DFT results

Q: What does optB86b-vdW on r²SCAN geometries give for a tin interstitial (Snᵢ) in Ti₅Si₃ (P6₃/mcm) (remark: not checked against measurements; it pushes an atom of Si off its site)?
A: The dissolution energy of Sn, referenced to bulk Sn is 0.87 eV.

Task: estimate the r²SCAN+rVV10 on r²SCAN geometries result for an extra Zn atom in amorphous sp²-bonded BN (charge 0, mean over cells' lowest sites) (remark: not checked against measurements; the glass is a bond-switching model; the glass settled further in some cells).
Answer: E_sol (ref. bulk Zn) -0.16 eV and solution energy (atomic Zn reference) -1.85 eV

Task: estimate the PBEsol on r²SCAN geometries result for amorphous SiO₂ with one OH group to six Si, containing one interstitial Zn atom (charge 0, mean over cells' lowest sites) (remark: not checked against measurements; the glass is a bond-switching model).
Answer: E_sol (ref. bulk Zn) 0.90 eV and solution energy (atomic Zn reference) -0.68 eV

Task: estimate the PBE0-D3(BJ) on r²SCAN+rVV10 geometries result for one CH4 molecule in densified amorphous SiO2 (at one cell's lowest site, centred 2.91 Å from the nearest atom of the undisturbed glass, closest contact H to O 2.46 Å) (remark: not checked against measurements; the glass is a bond-switching model).
Answer: E(host + dissolved gas) − E(host) − E(free gas) -0.13 eV